First-principles data

Task: estimate the r²SCAN result for Sc3MgNi8 (R3m, rhombohedral).
Answer: ħω_p 3.15 eV, root-mean-square Fermi velocity 2.98 ×10⁵ m/s, ρ0λ product 15.3 ×10⁻¹⁶ Ω m², min. plasma freq. 3.11 eV, max. plasma freq. 3.22 eV and product of resistivity and electron mean free path along the most favourable axis 14.7 ×10⁻¹⁶ Ω m²